Simulation summary

Co$_3$Pt$_2$Cu$_3$ (Pmmm), Ag$_{\mathrm{Cu}}$ center (next to 6 Co, 2 Cu and 4 Pt), 1 in 12 | r²SCAN+rVV10 | DOS within ~0.4 eV of E$_F$: 0.503 states/eV per atom | degree of spin polarisation around E$_F$: -52.77 % | net spin magnetisation per cell: 27.03 μ_B | maximum atom-resolved spin moment: 2.135 μ_B
Ti$_2$TaBi, slab cut parallel to the (110) plane, about 12 Å thick, with Sb for the outermost Bi | GGA-PBEsol | mean nearest-neighbour (NN) spacing: 2.779 Å | thickness between the outermost atoms: 10.38 Å | d$_{NN}$ between a substituted site and the rest of the film: 2.979 Å
mercury sulfide (Pmn2$_1$), (100)-oriented surface, 3.8 Å film | CHGNet 0.3.0 (machine-learned potential) | surface energy σ: 0.0 J/m2
Sr2PtCu3As4 (P-4m2) | rev-vdW-DF2 | DOS within ~0.4 eV of E$_F$: 0.395 states/eV per atom
ZnSnO3 (R32), neutral F interstitial, 40-atom cell | r²SCAN+D3(BJ)-ATM | net spin magnetisation per cell: 1 μ_B | maximum atom-resolved spin moment: 0.080 μ_B
YIrZn (Cmcm), (100) surface, 8.3 Å film | HSEsol | work function: 3.4 eV
NiTi$_2$O$_5$ (Cmcm), (001)-oriented surface, 14.8 Å film | GGA-PBEsol | surface energy σ: 1.3 J/m2
ScSbTe (I4/mmm), Br$_{\mathrm{Te}}$ center, 1 in 10 | LDA (remark: doubtful: it includes the strain energy of another functional's geometry) | substitution energy: -1.0 eV
WTi$_3$Mo$_2$C$_6$ (C2/m), (100)-oriented surface, 9.2 Å film | vdW-DF3-opt2 | DOS within ~0.2 eV of E$_F$: 0.431 states/eV per atom
SrV$_3$O$_7$ (Pmmn), Fe$_{\mathrm{V}}$ center (10-fold site), 16.7% Fe | GGA-PBEsol (remark: doubtful: the moment doesn't fit the electron count, so bands are partly filled on this k-mesh) | net spin magnetisation per cell: 7.5 μ_B | maximum atom-resolved spin moment: 3.323 μ_B
rubidium uranate (I4/mmm), (100)-oriented surface, 6.5 Å film | TASK | electron affinity: 2.2 eV
ScPt5P (P4/mmm), neutral P vacancy, 28-atom cell, from the pure elements | r²SCAN | energy of formation: 2.9 eV